First-principles data

BEEF-vdW predicts that P1 Sb2 Sc4 Si1 in P-3m1, #164 has a density of states within about 0.2 eV of the Fermi level of 0.365 states/eV per atom.
Measurements on Cr1 Na1 S2 (R-3m) find an ordered moment of 2.48 μB (for Cr, powder neutron diffraction). r²SCAN gives Cr1 Na1 S2 in P-3m1, #164 an elastic constant C44 of 32.76 GPa, a largest spin moment on one atom of 2.933 μB, a Poisson's ratio (Hill average) of 0.236, a longitudinal speed of sound in a polycrystal of 6.156 km/s, a transverse speed of sound in a polycrystal of 3.620 km/s and an elastic Debye temperature of 456.0 K.
PET-OMat-S (machine-learned potential) predicts that Ge5 Se1 Sn1 Te5 in Cm, #8 has a bulk modulus of 30 GPa.
As measured, LiGaSe2 (Pna21) has a band gap of 3.65 eV (single crystal, 298 K). r2SCAN0 gives LiGaSe2 in P-4m2 a theoretical band gap of 3.30 eV.